Compound	System	Functional	Remark	Nuclear quadrupole interaction constant C_Q(¹¹⁵In) [MHz]	EFG asymmetry parameter η
amorphous InGaZnO4	In atom (bonded to 6 O; 3.02 Å from the defect) at interstitial H (charge +1; as a hydroxyl; nearest metals Ga at 2.5 Å, Zn at 2.5 Å, Zn at 2.7 Å, Ga at 2.8 Å and Ga at 3.0 Å)	DFT (r2SCAN)	such values missed their lab check, which had only other elements; a learned potential made the glass; includes a lasting rearrangement of the glass	201	0.73